DFT results

Compound & Case & Functional & Remark & Bader charge of the attacked In [e] & Bader charge of the leaving O [e] & Bader charge of the molecule's S [e] & Bader charge of the transferred H [e] \\
\hline
amorphous In2O3 & reaction In-O + H2S → In-SH + H-O of one molecule with one In-O bond, at one 2.12 Å bond picked for a low transition state, with the attacked In bonded to 6 O, and the leaving O to 3 In at angles of 93° and 102° to the bond, in the product & r2SCAN+rVV10 & a learned potential made the glass; other bonds change too; the molecule falls apart with no barrier & 1.85 & -1.26 & -0.63 & 0.59 \\